Simulation summary

HSE gives Zn on Ti's site in rutile TiO2 (P42/mnm) (charge -1, spin 1/2, about Cs symmetry, nucleus: Ti with 6 O at 1.92 to 2.03 Å, 4.52 Å from the atom with the most spin, mean of 2 alike) (remark: this charge is never the stable one) a principal value of A(⁴⁷Ti) with the smallest magnitude of -0.15 MHz, an intermediate-magnitude principal value of the ⁴⁷Ti hyperfine tensor of -0.15 MHz, a principal value of A(⁴⁷Ti) with the largest magnitude of -0.64 MHz and a core-polarization (CP) term of the ⁴⁷Ti contact hyperfine interaction of 0.00 MHz.